According to HSE06 hybrid DFT, a (11-20)-oriented surface of trigonal Nb4V2Mo3 (space group P-3m1) (4.5 Å thick film) has a calculated VBM–CBM gap of 0.00 eV.